Simulation summary

formula & case & theory & min. d(N–Rh), adsorbate N to surface Rh [Å] & maximum change in Si–N bond length upon adsorption [Å] & maximum change in C–N bond length upon adsorption [Å] & maximum change in Si–C bond length upon adsorption [Å] \\
\hline
dimethylaminotrimethylsilane (DMATMS) inhibitor on uncovered Rh(111) & molecularly adsorbed at 1.01 per nm² & r²SCAN+rVV10 & 2.25 & 0.094 & 0.032 & -0.019 \\